[r2SCAN] Ge5SiN8 (R-3m), neutral Ge vacancy (4-fold site), 28-atom cell, from the pure elements (remark: doubtful: it includes the strain energy of another functional's geometry): defect formation energy = 8.65 eV